Computed values

With DFT-r2SCAN, we obtain for a regular Hf atom (as a self-trapping site) near the interface of amorphous HfO2 on amorphous In3GaZn2O8 (2.4 Å into the amorphous HfO2 from interface 1, at a site bonded to 6 O) (remark: one site in one model; shallow levels aren't counted) a most stable charge state over the full EF range of the a-In₃GaZn₂O₈ bandgap of 0.00 e.